Cu2FeSiSe4 in No. 42, Ga_Si, substituted fraction x = 1/4 by PBEsol → a 7.728 Å, lattice parameter b 7.758 Å, c 10.93 Å, ⟨d_NN⟩ (dopant site, 4-fold coordination) 2.419 Å, volumetric strain based on volume per atom 0.637 %
stannite Cu2CdGeSe4 in I-42m, Ta substituting for Cu, 1 in 8 by r²SCAN → a 5.797 Å, c 11.46 Å, ⟨d_NN⟩ (dopant site, 4-fold coordination) 2.447 Å, volumetric strain based on volume per atom 4.253 %
karelianite (vanadium trioxide), Li_V, substituted fraction x = 1/16 by r²SCAN → a 4.954 Å, c 13.94 Å, ⟨d_NN⟩ (dopant site, 6-fold coordination) 2.135 Å, volumetric strain based on volume per atom -1.263 %
dititanium carbide in No. 141, Zn_Ti, substituted fraction x = 1/16 by r²SCAN → a 6.091 Å, c 8.591 Å, ⟨d_NN⟩ (dopant site, 3-fold coordination) 2.236 Å, volumetric strain based on volume per atom -0.787 %
La2FeGaC (lanthanum iron gallium carbide) in No. 123 by r²SCAN → a 5.411 Å, c 3.731 Å, ρ 6.316 g/cm^3, mean NN distance 2.485 Å, mean Ga–neighbor distance (8 nearest neighbors) 3.286 Å
Sn4Si4CGe7 in No. 1 by r²SCAN → a 3.998 Å, lattice parameter b 6.982 Å, c 13.82 Å
GdPd2Si in Pnma by PBEsol → a 7.321 Å, lattice parameter b 6.891 Å, c 5.502 Å, ρ 9.528 g/cm^3, mean NN distance 2.596 Å, closest atom–atom distance 2.477 Å
RbLiZnO2 (rubidium lithium zinc oxide) in No. 12 by HSE06 → a 10.87 Å, lattice parameter b 3.389 Å, c 8.454 Å, ρ 4.569 g/cm^3, mean NN distance 2.150 Å, cell angle beta (conventional cell) 117.7 deg